formula  symmetry  method  enthalpy of formation [eV/atom]
Ta₄CoNi₃Si₄  Pmm2  r2SCAN meta-GGA  -0.26
MgGeTe2  P4/mmm  r2SCAN meta-GGA  -0.50